We ran HSE on a Si dangling bond (backed by three Si, a centre of the Pb family) with added H near the interface of model 2 of the SiO2/Si(001) interface (1.3 angstroms inside the silicon from interface 2) (remark: one site in one model; a lower structure may be missing; this method missed its lab check) and found that its hydrogen binding energy at εF = ε_VBM(Si), taking interstitial H at a depth of 7.0 Å in Si as the reference (positive when binding is favourable) is 1.97 eV, its hydrogen binding energy relative to its interstitial position 7.0 Å into the silicon (Fermi energy at the centre of the Si band gap, positive if favourable) is 2.53 eV and its H binding energy referenced to an interstitial site 7.0 Å inside the Si (Fermi energy at the CBM of Si, positive if favorable) is 1.97 eV.